## N adsorbed on free-standing monolayer 1T-ZrSe₂
hybrid DFT (HSE06) results
remark: the same atoms are lower as another defect; not checked against measurements
binding energy of the free neutral atom to the sheet (positive if bound): 1.64 eV